DFT results

Q: What does HSE06+D3(BJ) give for a two-dimensional structure of HgSe2Sn (parallel-stacked bilayer, Se on top of Se) (remark: doubtful)?
A: The electron affinity (EA) is 4.1 eV.

Task: estimate the r2SCAN+D3(BJ) result for a sheet of SrH2S2 (two layers, turned 180°, H over H).
Answer: electron affinity (EA) 1.3 eV